Computed values

formula & space group & method & result \\
\hline
RbCmP$_{4}$O$_{12}$ & C2/c & r2SCAN & magnitude of the Cm spin magnetic moment with spin-orbit coupling 6.35 μ_B; total spin magnetic moment with spin-orbit coupling 6.84 μB per formula unit \\
Fr$_{2}$AgAmI$_{6}$ & Fm$\bar{3}$m & r2SCAN+rVV10 & Am-projected spin moment magnitude from a calculation with spin-orbit coupling 5.93 μ_B; total spin magnetic moment with spin-orbit coupling 5.89 μB per formula unit \\
Eu$_{2}$TlIn$_{3}$ & P3m1 & r2SCAN & Eu-projected spin moment magnitude from a calculation with spin-orbit coupling 6.86 μ_B; total spin magnetic moment with spin-orbit coupling 13.99 μB per formula unit \\
TiW & P2$_{1}$/m & r2SCAN & Ti-projected spin moment magnitude from a calculation with spin-orbit coupling 0.24 μ_B \\